DFT results

Q: What does r²SCAN give for TiSi2O6 (C2/c)?
A: The E_form is -3.10 eV atom⁻¹.

Q: What does r²SCAN give for VCoGe (Pnma)?
A: The E_form is -0.28 eV atom⁻¹.

In the lab, ZnS (zinc blende, F-43m) shows a formation enthalpy of -203 kJ/mol (298 K).
Q: What does r²SCAN give for 2H-zinc sulfide?
A: The E_form is -0.98 eV atom⁻¹.

Task: estimate the r²SCAN result for monoclinic Co2Lu2P2N (C2/m, no. 12).
Answer: E_form -1.04 eV atom⁻¹